{"compound": "clean Cu(111)", "system": "ordered monolayer of the sulfonic acid C4H10O3S (R-SO3H → RSO3* + ½ H2, R = butyl), 4.55 molecules per nm², 1 per cell", "method": "optB88-vdW on rev-vdW-DF2 geometries", "remark": "not checked against measurements; noisy by about 0.05 eV", "work function Φ of the uncoated substrate [eV]": 5.09}